DFT results

Task: estimate the r2SCAN+rVV10 result for a Fe dopant on a Co site (site 2 of 3) in Co7V (space group P-6m2) (1/21 substitution) (remark: doubtful).
Answer: substitution energy E_sub 0.10 eV

Q: What does BEEF-vdW give for Co5FeZr6 (space group Cmmm)?
A: The net magnetic moment μ is 0.41 μB per atom.

Task: estimate the PET-OMat-S (machine-learned potential) result for Co5Mo3 (space group Cmmm).
Answer: Hill-averaged shear modulus GH 106.9 GPa, E_Hill 278.4 GPa, frequency of the highest optical mode at Γ in the computed cell 259.5 cm-1, ν (Hill average) 0.302, polycrystalline longitudinal elastic wave velocity vl 6.187 km s⁻¹ and transverse sound velocity vt of the polycrystalline aggregate 3.295 km s⁻¹

Q: What does LAK give for A15 GaNb3?
A: The density of states within about 0.4 eV of the Fermi energy is 1.138 states/eV per atom.